First-principles data

scalar-relativistic r2SCAN run on an isolated pair of neutral Ge and Sb atoms, lowest electronic state found, classical scattering by the repulsive part of the potential, Sb striking Ge at rest, by laboratory energy (remark: not checked against measurements) finished: nuclear stopping cross section (at 268 eV) = 575 eV Å², nuclear stopping cross section (at 803 eV) = 1110 eV Å², nuclear stopping cross section (at 2676 eV) = 2080 eV Å², nuclear stopping cross section (at 8029 eV) = 3260 eV Å²
DFT (PBEsol) run on cation-codoped polar orthorhombic HfO2 containing Ga (12.5% of cation sites) and Nb (12.5% of cation sites), stress-free, one quasi-random Hf24Ga4Nb4O64 cell (remark: not checked against measurements; uncertain, as one strain is very soft) finished: Hill bulk modulus = 167 GPa, Hill shear modulus = 90 GPa